Computed values

At the ωB97X-D3(BJ) level, the formation of Al(CH$_2$)(CH$_3$)$_2$ and NH$_3$ from Al(CH$_3$)$_3$ and NH$_2$ via gas-phase abstraction shows a Hirshfeld charge on the Al in the first product of 0.56 e, a N-H distance (new bond in the second product) of 1.01 Å, a N-H Mayer bond order (new bond in the second product) of 1.00 and a Hirshfeld charge on the N in the second product of -0.33 e.
According to PBEsol, the band of the umbrella of CH3 bonded to Si (one mode per cell) at the reacting site after the step SiH3CH3(g) → SiH2CH3* + H* (at an adatom and the nearest rest atom (bare Si and bare Si)) on clean silicon (111)-2×2 with adatoms (simulation cell of 1.5 nm²) (remark: not checked against measurements; the product may have lower forms) has an infrared intensity (per cell, field normal to the surface) of 2.0 km/mol.
According to PBEsol ΔSCF on r2SCAN+rVV10 geometries, a C atom (in C2H6N; bonded to 3 H and N; one of 2 alike) of the adsorbed product of the step SiMe3(NMe2) → SiMe3* + NMe2* on adsorbate-free Re(0001) (θ = 0.95 nm⁻²) (remark: its lab check passed, but had no case like this; the product may have lower forms) has a core-level C 1s binding energy (from the Fermi level, calibrated to one measured line) of 285.21 eV.
At the r²SCAN level, TaSi2 [P6222] (C40 structure, in shear on (11-20) along [0001], other stresses relaxed) shows a strain energy (at 22.8% shear strain) of 286.6 meV/atom and a strain energy (at 24.5% shear strain) of 299.6 meV/atom.
At the HSE06 level, a niobium–vacancy defect pair (Nb$_{\mathrm{Zr}}$–V$_{\mathrm{O}}$) in monoclinic zirconium dioxide [P2$_1$/c, No. 14] (charge +2, spin 1/2, on the O site with 3 Zr at a mean 2.09 Å, about C1 symmetry, nucleus: O with 1 Nb at 2.12 Å and 3 Zr at 2.16 to 2.30 Å, 2.12 Å from the atom with the most spin) shows a principal ¹⁷O hyperfine value (smallest in size) of -5.50 MHz, a principal ¹⁷O hyperfine value (middle in size) of -6.29 MHz, a principal ¹⁷O hyperfine value (largest in size) of -18.8 MHz and a core-polarization part of the isotropic ¹⁷O hyperfine coupling of 2.14 MHz.
According to PBE0-D3(BJ)//ωB97X-D3(BJ), the entrance-channel complex of the protolysis IrCl(CO)3(g) + (CH3)2NNH2(g) → Ir(CH3N(CH3)NH)(CO)3(g) + HCl(g) (2S+1 = 1) (remark: not checked against measurements) has an enthalpy at 298 K relative to the separated reactants of -39.2 kJ/mol.
At the HSE06 on r2SCAN+rVV10 geometries level, polar orthorhombic (Pca21) ZrO2 with La on 6.25% of the cation sites and compensating vacancies on 1.56% of the O sites ((111) film at 0% biaxial strain, one quasi-random Zr30La2O63 cell, uniform polarization reversal with the polar and spacer layers swapping roles) shows a theoretical band gap (at the transition state) of 5.10 eV.
At the r2SCAN+rVV10 level, a shorted Hf$_{0.5}$Zr$_{0.5}$O$_2$-based FeCAP (Pca21 phase, (111) orientation) with Pt(111) electrodes (6 cation planes thick, ordered alloy, fcc Pt strained to fit the film, abrupt single-domain model, polarization counted from cubic fluorite, with 1/2 O removed and 1/2 N added for each outermost cation at its top interface, polarized away from the top interface) (remark: not checked against measurements) shows an out-of-plane zero-field polarization of the structure in the film's middle (counted from cubic fluorite) of 33.9 μC/cm², an electric displacement field in the film's middle of 34.7 μC/cm², an out-of-plane strain in the film's middle (relative to the bulk at the same in-plane lattice) of 0.0 % and a mean out-of-plane polar cation-anion offset in the bulk of 0.17 Å.
At the r²SCAN level, an O atom (bonded to 2 In and 2 Zn; to 2 In and 1 Zn without the defect; 2.61 Å from the defect) at interstitial H (charge -1; as H on metal; nearest metals Zn at 1.7 Å, Zn at 1.9 Å, In at 2.3 Å, Ga at 2.4 Å and Zn at 3.1 Å) in amorphous In-Ga-Zn oxide (In:Ga:Zn = 5:1:3) (remark: not checked against measurements; a learned potential made the glass; usually not the lowest form at this charge; without the cell's charged background, about 0.2 eV higher per unit of positive charge; with the core hole its sign may differ) shows an initial-state O 1s binding-energy shift (relative to its element's mean in the defect-free film) of -0.23 eV and an initial-state O 1s binding-energy shift (relative to the same atom without the defect) of 0.06 eV.
At the DD-PBE0 on HSE06 geometries level, Pt on Si's site in 3C-SiC [F-43m] (3C polytype, charge 0, spin 1, about Cs symmetry, nucleus: C with 4 Si at 1.88 to 1.89 Å, 4.78 Å from the atom with the most spin, mean of 4 alike) (remark: the ground state is unsure) shows an isotropic ¹³C hyperfine coupling a of 10.2 MHz, an axial ¹³C hyperfine coupling b (A∥ = a + 2b) of 1.48 MHz and a net spin on the atom (in its Voronoi cell) of 0.028 electrons.
At the PBEsol level, a single palladium adatom at the B-type step edge, with its triangular microfacet, on zinc (0001) (remark: the same calculation in r2SCAN+rVV10 missed its lab check on barriers; the adatom is metastable, as it's lower once it enters or rearranges the surface) shows a hopping barrier on the upper terrace of 0.216 eV, a hopping barrier along the step's foot of 0.176 eV, a barrier for descending the step by a hop, from its upper edge of 0.472 eV, a Ehrlich-Schwoebel barrier by a hop (descent saddle less terrace saddle) of 0.547 eV, a barrier for descending the step by exchange, from its upper edge of 0.005 eV and a Ehrlich-Schwoebel barrier by exchange (descent saddle less terrace saddle) of 0.080 eV.
At the r2SCAN+rVV10 level, the band of the Zn-O stretch of OH bonded to Zn (4 modes per cell) on hydroxylated (10-10)-oriented wurtzite ZnO surface with 3.0 × 10¹⁴ terminal OH, 3.0 × 10¹⁴ bridging OH and 3.0 × 10¹⁴ H$_2$O per cm² (simulation cell of 1.3 nm²) (remark: not checked against measurements) shows an infrared intensity (per cell, field normal to the surface) of 45 km/mol.
At the r²SCAN level, interstitial C at the coincidence interface of B20 CoSi(001) with N-terminated TiN(111) (most stable site, solute coverage 1 atom per 1.15 nm², 6:15 coincidence cell, 0° rotation, TiN strained 1.5% and -2.4%) (remark: an idealized interface, with no sites tried inside the TiN; r2SCAN probably overstates its magnetism; may not be fully relaxed; the host has moments that may be an artifact; the interface was relaxed in a higher electronic state) shows a shortest C-Co distance from the solute of 1.82 Å, a Bader charge of the C solute of -0.29 e and a Voronoi volume of the C solute of 7.5 Å³.
According to RPBE//rev-vdW-DF2, HCO adsorbed on a (211) iridium surface already carrying 1.6 acetylacetonate groups per square nanometer (1.82 nm² cell, acac: acetylacetonate) (remark: the same calculation in rev-vdW-DF2 missed its lab check on clean surfaces; the layer has a lower arrangement that the search missed; the search may have missed a lower arrangement of the layer) has a formation energy (against CH4(g), H2O(g) and H2(g)) of 1.25 eV.
According to r2SCAN molecular dynamics, the recoil ejection of Ga from the surface of clean (110) surface of GaAs (25° off-normal (outward) kick at a random open azimuth to the Ga with 3 Ga-As bonds to the surface, height 0.66 Å below the highest atom, 6.752 eV, one trajectory, 1.35 nm² cell, 0 K) has a force pulling the Ga back (at 128.36 fs) of 0.78 eV/Å, a force pulling the Ga back (at 154.63 fs) of 0.57 eV/Å and a force pulling the Ga back (at 188.46 fs) of 0.24 eV/Å.
According to DD-PBE0 on HSE06 geometries, a magnesium–zinc defect pair (Mg$_{\mathrm{Al}}$–Zn$_{\mathrm{Al}}$) in w-aluminum nitride (charge 0, spin 1, about Cs symmetry, nucleus: Zn with 4 N at 1.93 to 2.13 Å, part of the defect, 2.06 Å from the atom with the most spin) (remark: the isotropic part lacks core polarization) has an isotropic ⁶⁷Zn hyperfine coupling a of -61.4 MHz and an axial ⁶⁷Zn hyperfine coupling b (A∥ = a + 2b) of 3.86 MHz.
According to optB88-vdW//rev-vdW-DF2, the reaction MoO2Cl2* → MoOCl2* + O* on Si-terminated Mo3Si(110) precovered with 7.4 Cl per nm² (1.35 nm² cell) (remark: the same calculation in rev-vdW-DF2 missed its lab check on clean surfaces' barriers; the layer rearranges into a higher form than its reference, and a lower one may exist; any barrier to entering the layer is left out) has an energy of the transition state relative to the gas-phase reactant of -0.55 eV.
According to ωB97M-V//ωB97X-D3(BJ), the reactant complex of the gas-phase protolysis Cu(iPr-amd) + (CH3)3CNH2 → Cu((CH3)3CNH) + HiPr-amd (singlet; HiPr-amd: N,N'-diisopropylacetamidine, iPr-amd: N,N'-diisopropylacetamidinate) (remark: not checked against measurements) has an enthalpy at 298 K relative to the separated reactants of -140.9 kJ/mol.
At the rev-vdW-DF2 level, the loss of one H atom from adsorbed CH$_3$CNHCH$_2$ to the Co/Si-terminated CoSi$_2$(110) surface, leaving CH$_3$CNHCH* and H* (remark: this method missed its lab check) shows an activation barrier from the adsorbed reactant of 0.72 eV.
At the binary-encounter-Bethe (BEB) theory on G0W0 levels//ωB97X-D3(BJ) level, gaseous BCl(NH2)2 (name: diaminochloroborane) (remark: not checked against measurements) shows an electron-impact ionization rate coefficient (Maxwellian electrons, kT = 2 eV) of 2.4e-16 m³/s, an electron-impact ionization rate coefficient (Maxwellian electrons, kT = 3 eV) of 2.1e-15 m³/s, an electron-impact ionization rate coefficient (Maxwellian electrons, kT = 5 eV) of 1.4e-14 m³/s and an electron-impact ionization rate coefficient (Maxwellian electrons, kT = 10 eV) of 7.4e-14 m³/s.
According to DD-RSH-CAM, interstitial P in orthorhombic YF3 [Pnma] (remark: a lower state may be missing; a charge may not be stable; the carriers may be the host's own; the host's gap may be too wide; this method missed its lab check) has a transition level above valence band (-3/-4) of 12.36 eV, a transition level below conduction band (-3/-4) of 1.16 eV, a transition level above valence band (-4/-5) of 12.54 eV and a transition level below conduction band (-4/-5) of 0.98 eV.
At the LAK on r2SCAN geometries level, a Zn atom (bonded to 4 O at 1.95 to 2.03 Å) in non-crystalline Ga-Zn oxide of metal composition Ga:Zn = 1:1 (defect-free, melt-quenched sample 7) (remark: such values missed their lab check; a learned potential made the glass) shows a quadrupole coupling C_Q of ⁶⁷Zn of 9.9 MHz.
According to binary-encounter-Bethe (BEB) theory on G0W0 levels//ωB97X-D3(BJ), gaseous Ga(O2CH)3 (name: tris(formato)gallium) (remark: not checked against measurements) has a total electron-impact ionization cross section at 100 eV of 17.4 Å², a total electron-impact ionization cross section at 200 eV of 15.3 Å², a total electron-impact ionization cross section at 500 eV of 9.81 Å² and a total electron-impact ionization cross section at 1000 eV of 6.21 Å².
According to r2SCAN on HSE06 geometries, a hafnium–vacancy defect pair (Hf$_{\mathrm{Al}}$–V$_{\mathrm{O}}$) in theta-aluminum oxide (charge 0, spin 1/2, on the Al site with 6 O at a mean 1.93 Å and the O site with 3 Al at a mean 1.79 Å, about Cs symmetry, nucleus: O with 3 Al at 1.74 to 1.87 Å, 3.34 Å from the atom with the most spin, mean of 2 alike) (remark: in a test radical the isotropic part was over 25% off the all-electron value) has an isotropic ¹⁷O hyperfine coupling a of -41.0 MHz and an axial ¹⁷O hyperfine coupling b (A∥ = a + 2b) of -4.41 MHz.